Computed values

When an In atom (bonded to 6 O; to 5 O without the defect; 3.48 Å from the defect) at interstitial H (charge -1; as H on metal; nearest metals Zn at 1.6 Å, Zn at 1.8 Å, Ga at 3.0 Å, Zn at 3.4 Å and Zn at 3.4 Å) in amorphous InGaZnO4 (cooled at 3 K/ps) is calculated with HSE06 on r2SCAN geometries (remark: such values missed their lab check, which had only other elements; a learned potential made the glass; usually not the lowest form at this charge; includes a lasting rearrangement of the glass), the ¹¹⁵In NMR quadrupolar coupling parameter C_Q is 276 MHz.
We ran LAK on r2SCAN geometries on an In atom (bonded to 6 O at 2.08 to 2.35 Å) (the lower in coupling of 2 such) in amorphous ternary oxide containing indium and gallium in a mole ratio of 2 to 1 (non-defective cell, melt-quench realization 2) (remark: such values missed their lab check, which had only other elements; a learned potential made the glass) and found that its ¹¹⁵In NMR quadrupolar coupling parameter C_Q is 195 MHz.
When an In atom (bonded to 6 O at 2.08 to 2.21 Å) in amorphous multicomponent oxide with In, Ga and Zn cations in a mole ratio of 2:2:1 (non-defective cell, melt-quench realization 1) is calculated with r²SCAN (remark: such values missed their lab check, which had only other elements; a learned potential made the glass), the ¹¹⁵In NMR quadrupolar coupling parameter C_Q is 66 MHz and the quadrupole asymmetry parameter η is 0.78.
When an In atom (bonded to 5 O and 1 H; to 5 O without the defect; 2.07 Å from the defect) at an O vacancy holding two H (charge 0; as two H on metals; the missing O was bonded to 1 In and 2 Zn; nearest metals Zn at 2.2 Å, In at 2.2 Å, Zn at 2.4 Å, In at 2.9 Å and Zn at 3.2 Å) in amorphous multicomponent oxide with In, Ga and Zn cations in a mole ratio of 2:1:3 is calculated with HSE06 on r2SCAN geometries (remark: such values missed their lab check, which had only other elements; a learned potential made the glass), the ¹¹⁵In NMR quadrupolar coupling parameter C_Q is -206 MHz.
We ran LAK on r2SCAN geometries on an In atom (bonded to 5 O at 2.02 to 2.15 Å) in amorphous multicomponent oxide with In, Ga and Zn cations in a mole ratio of 2:1:1 (non-defective cell, melt-quench realization 7) (remark: such values missed their lab check, which had only other elements; a learned potential made the glass) and found that its ¹¹⁵In NMR quadrupolar coupling parameter C_Q is -50 MHz.
When an In atom (bonded to 4 O; 3.82 Å from the defect) at an O vacancy (charge +2; the missing O was bonded to 2 Ga and 1 Zn; nearest metals Ga at 2.1 Å, Zn at 2.4 Å, Zn at 3.1 Å, Ga at 3.2 Å and Zn at 3.5 Å) in amorphous multicomponent oxide with In, Ga and Zn cations in a mole ratio of 1:1:2 is calculated with r²SCAN (remark: such values missed their lab check, which had only other elements; a learned potential made the glass), the ¹¹⁵In NMR quadrupolar coupling parameter C_Q is -141 MHz and the quadrupole asymmetry parameter η is 0.73.
We ran r²SCAN on an In atom (bonded to 5 O at 2.09 to 2.23 Å) in amorphous In-Ga oxide (In:Ga = 3:1) (defect-free, quenched sample 3) (remark: such values missed their lab check, which had only other elements; a learned potential made the glass) and found that its ¹¹⁵In NMR quadrupolar coupling parameter C_Q is -118 MHz and its quadrupole asymmetry parameter η is 0.82.
When an In atom (bonded to 5 O; to 6 O without the defect; 2.47 Å from the defect) at an O vacancy (charge 0; the missing O was bonded to 3 In; nearest metals In at 1.5 Å, In at 2.1 Å, In at 2.5 Å, Zn at 2.8 Å and Zn at 3.3 Å) in amorphous multicomponent oxide with In, Ga and Zn cations in a mole ratio of 4:2:3 is calculated with r²SCAN (remark: such values missed their lab check, which had only other elements; a learned potential made the glass), the ¹¹⁵In NMR quadrupolar coupling parameter C_Q is 275 MHz and the quadrupole asymmetry parameter η is 0.38.
We ran HSE06 on r2SCAN geometries on an In atom (bonded to 6 O; 3.95 Å from the defect) at interstitial H (charge -1; as a hydroxyl; nearest metals Ga at 2.3 Å, In at 2.7 Å, In at 2.7 Å, Zn at 3.1 Å and In at 3.2 Å) in amorphous multicomponent oxide with In, Ga and Zn cations in a mole ratio of 3:1:2 (remark: such values missed their lab check, which had only other elements; a learned potential made the glass; metals trap two of the electrons, and in HSE06 such forms are almost never as stable as charge +1; includes a lasting rearrangement of the glass) and found that its ¹¹⁵In NMR quadrupolar coupling parameter C_Q is -265 MHz.
When an In atom (neighbours O at 2.15, 2.18, 2.18, 2.18, 2.27 and 2.42 Å; nearest metal Zn at 3.14 Å; 2.69 Å from the defect) at interstitial H (charge +1; as a hydroxyl; nearest metals Zn at 2.5 Å, Zn at 2.7 Å, In at 2.7 Å, Zn at 2.7 Å and Ga at 2.8 Å) in amorphous In-Ga-Zn oxide (In:Ga:Zn = 1:3:6) is calculated with HSE06 on r2SCAN geometries (remark: such values missed their lab check, which had only other elements; a learned potential made the glass; includes a lasting rearrangement of the glass), the ¹¹⁵In NMR quadrupolar coupling parameter C_Q is 223 MHz and the quadrupole asymmetry parameter η is 0.67.
We ran r²SCAN on an In atom (bonded to 5 O; 3.49 Å from the defect) at an O vacancy holding one H (charge -1; as H on metal; the missing O was bonded to 2 In and 1 Zn; nearest metals Ga at 1.1 Å, Zn at 1.8 Å, Zn at 2.0 Å, In at 3.3 Å and Zn at 3.4 Å) in amorphous In-Ga-Zn oxide (In:Ga:Zn = 3:1:1) (remark: such values missed their lab check, which had only other elements; a learned potential made the glass; it may ionize in a larger cell; metals trap two of the electrons, and in HSE06 such forms are almost never as stable as charge +1) and found that its ¹¹⁵In NMR quadrupolar coupling parameter C_Q is 142 MHz and its quadrupole asymmetry parameter η is 0.36.
When an In atom (bonded to 5 O at 2.04 to 2.26 Å) in amorphous In-Zn oxide (In:Zn = 1:2) (defect-free, quenched sample 1) is calculated with HSE06 on r2SCAN geometries (remark: such values missed their lab check, which had only other elements; a learned potential made the glass), the ¹¹⁵In NMR quadrupolar coupling parameter C_Q is -251 MHz.
We ran LAK on r2SCAN geometries on an In atom (bonded to 6 O at 2.07 to 2.38 Å) in amorphous multicomponent oxide with In, Ga and Zn cations in a mole ratio of 4:1:1 (non-defective cell, melt-quench realization 3) (remark: such values missed their lab check, which had only other elements; a learned potential made the glass) and found that its ¹¹⁵In NMR quadrupolar coupling parameter C_Q is 203 MHz.
When an In atom (bonded to 5 O; to 6 O without the defect; 2.49 Å from the defect) at an O vacancy (charge +2; the missing O was bonded to 1 In and 3 Zn; nearest metals Zn at 2.3 Å, Zn at 2.3 Å, Zn at 2.5 Å, In at 2.5 Å and Zn at 3.0 Å) in amorphous In-Zn oxide (In:Zn = 1:1) is calculated with LAK on r2SCAN geometries (remark: such values missed their lab check, which had only other elements; a learned potential made the glass), the ¹¹⁵In NMR quadrupolar coupling parameter C_Q is -162 MHz.
We ran HSE06 on r2SCAN geometries on an In atom (bonded to 5 O; 3.00 Å from the defect) at interstitial H (charge -1; as a hydroxyl; nearest metals Zn at 2.7 Å, In at 2.8 Å, In at 2.8 Å, In at 2.8 Å and Zn at 2.9 Å) in amorphous multicomponent oxide with In, Ga and Zn cations in a mole ratio of 5:1:3 (remark: such values missed their lab check, which had only other elements; a learned potential made the glass; it may ionize in a larger cell; metals trap two of the electrons, and in HSE06 such forms are almost never as stable as charge +1; includes a lasting rearrangement of the glass) and found that its ¹¹⁵In NMR quadrupolar coupling parameter C_Q is -173 MHz.
When an In atom (bonded to 5 O; to 6 O without the defect; 3.14 Å from the defect) at interstitial H (charge -1; as a hydroxyl; nearest metals In at 2.4 Å, In at 2.6 Å, In at 2.6 Å, In at 2.9 Å and In at 3.0 Å) in amorphous ternary oxide containing indium and zinc in a mole ratio of 5 to 1 is calculated with LAK on r2SCAN geometries (remark: such values missed their lab check, which had only other elements; a learned potential made the glass; it may ionize in a larger cell; metals trap two of the electrons, and in HSE06 such forms are almost never as stable as charge +1; includes a lasting rearrangement of the glass), the ¹¹⁵In NMR quadrupolar coupling parameter C_Q is 297 MHz.
We ran r²SCAN on an In atom (with a share of the trapped electrons; neighbours O at 2.16, 2.23, 2.33 and 2.64 Å; nearest metal In at 3.03 Å; 3.27 Å from the defect) at an O vacancy holding one H (charge -1; as H on metal; the missing O was bonded to 2 In and 1 Ga; nearest metals Ga at 2.0 Å, In at 2.7 Å, In at 3.0 Å, In at 3.1 Å and In at 3.4 Å) in amorphous multicomponent oxide with In, Ga and Zn cations in a mole ratio of 10:1:1 (remark: such values missed their lab check, which had only other elements; a learned potential made the glass; it may ionize in a larger cell; metals trap two of the electrons, and in HSE06 such forms are almost never as stable as charge +1; includes a lasting rearrangement of the glass) and found that its ¹¹⁵In NMR quadrupolar coupling parameter C_Q is -186 MHz and its quadrupole asymmetry parameter η is 0.35.
When an In atom (bonded to 5 O; 2.68 Å from the defect) at interstitial H (charge -1; as a hydroxyl; nearest metals Zn at 2.6 Å, In at 2.7 Å, In at 2.7 Å, Zn at 2.9 Å and In at 2.9 Å) in amorphous multicomponent oxide with In, Ga and Zn cations in a mole ratio of 2:1:2 is calculated with LAK on r2SCAN geometries (remark: such values missed their lab check, which had only other elements; a learned potential made the glass; it may ionize in a larger cell; metals trap two of the electrons, and in HSE06 such forms are almost never as stable as charge +1), the ¹¹⁵In NMR quadrupolar coupling parameter C_Q is 265 MHz.
We ran r²SCAN on an In atom (bonded to 5 O; 3.34 Å from the defect) at an O vacancy holding two H (charge +2; as one H on metal and a hydroxyl; the missing O was bonded to 3 In; nearest metals In at 2.0 Å, In at 2.3 Å, In at 2.6 Å, In at 2.9 Å and In at 3.3 Å) in amorphous multicomponent oxide with In, Ga and Zn cations in a mole ratio of 5:1:6 (remark: such values missed their lab check, which had only other elements; a learned potential made the glass) and found that its ¹¹⁵In NMR quadrupolar coupling parameter C_Q is -121 MHz and its quadrupole asymmetry parameter η is 0.69.
We ran r²SCAN on an In atom (bonded to 5 O; 3.90 Å from the defect) at an O vacancy holding two H (charge 0; as two H on metals; the missing O was bonded to 1 In and 2 Ga; nearest metals Ga at 1.8 Å, In at 2.1 Å, Ga at 2.5 Å, Zn at 3.3 Å and Ga at 3.4 Å) in amorphous multicomponent oxide with In, Ga and Zn cations in a mole ratio of 2:3:1 (remark: such values missed their lab check, which had only other elements; a learned potential made the glass) and found that its ¹¹⁵In NMR quadrupolar coupling parameter C_Q is 214 MHz and its quadrupole asymmetry parameter η is 0.38.
We ran r2SCAN with semicore states on an In atom (bonded to 6 O at 2.13 to 2.25 Å) in amorphous In-Zn oxide (In:Zn = 1:5) (defect-free, quenched sample 2) (remark: such values missed their lab check, which had only other elements; a learned potential made the glass) and found that its ¹¹⁵In NMR quadrupolar coupling parameter C_Q is 91 MHz.
We ran HSE06 on r2SCAN geometries on an In atom (neighbours O at 2.11, 2.21, 2.22, 2.23, 2.45 and 2.51 Å; H at 1.92 Å; nearest metal In at 3.33 Å; 1.92 Å from the defect) at an O vacancy holding one H (charge -1; as H on metal; the missing O was bonded to 3 In; nearest metals In at 1.8 Å, In at 1.9 Å, In at 2.2 Å, In at 3.5 Å and In at 3.5 Å) in glassy In$_{2}$O$_{3}$ (remark: such values missed their lab check, which had only other elements; a learned potential made the glass; it may ionize in a larger cell; metals trap two of the electrons, and in HSE06 such forms are almost never as stable as charge +1) and found that its ¹¹⁵In NMR quadrupolar coupling parameter C_Q is 221 MHz and its quadrupole asymmetry parameter η is 0.46.
We ran HSE06 on r2SCAN geometries on an In atom (with a share of the trapped electrons; neighbours O at 2.12, 2.14, 2.23 and 2.27 Å; nearest metal Zn at 2.65 Å; 2.04 Å from the defect) at an O vacancy holding one H (charge -1; as H on metal; the missing O was bonded to 1 In and 3 Zn; nearest metals Zn at 1.5 Å, Zn at 1.8 Å, In at 2.0 Å, Zn at 2.5 Å and Zn at 3.1 Å) in amorphous ternary oxide containing indium and zinc in a mole ratio of 1 to 3 (remark: such values missed their lab check, which had only other elements; a learned potential made the glass; it may ionize in a larger cell; metals trap two of the electrons, and in HSE06 such forms are almost never as stable as charge +1) and found that its ¹¹⁵In NMR quadrupolar coupling parameter C_Q is -213 MHz and its quadrupole asymmetry parameter η is 0.70.
We ran LAK on r2SCAN geometries on an In atom (bonded to 5 O; 3.19 Å from the defect) at interstitial H (charge -1; as a hydroxyl; nearest metals Ga at 2.4 Å, Zn at 2.7 Å, Ga at 2.9 Å, In at 3.1 Å and In at 3.2 Å) in amorphous multicomponent oxide with In, Ga and Zn cations in a mole ratio of 1:3:2 (remark: such values missed their lab check, which had only other elements; a learned potential made the glass; metals trap two of the electrons, and in HSE06 such forms are almost never as stable as charge +1; includes a lasting rearrangement of the glass) and found that its ¹¹⁵In NMR quadrupolar coupling parameter C_Q is -115 MHz.